Calculated properties

When KMgSb in P4/nmm, tetragonal is calculated with DFT (r2SCAN), the theoretical min. direct gap is 1.721 eV.
We ran r²SCAN+rVV10 on MgIr2Sn2 in P-3m1, trigonal (under biaxial strain of +0.75% in the (11-20) plane) and found that its D(E) averaged from about 0.2 eV below to about 0.2 eV above E_F is 0.375 states/eV per atom.